| compound | symmetry | case | theory | result |
|---|---|---|---|---|
| Ca₅NbN₅ | Pbcm, No. 57 | - | r2SCAN meta-GGA | bulk modulus K 92 GPa |
| Ti₂MoB₆ | P6/mmm, No. 191 | spin-orbit: if heavy | r2SCAN meta-GGA | r2SCAN resistivity of a square wire of width 8 nm at 300 K, including any spin-orbit correction 22.2 μΩ·cm |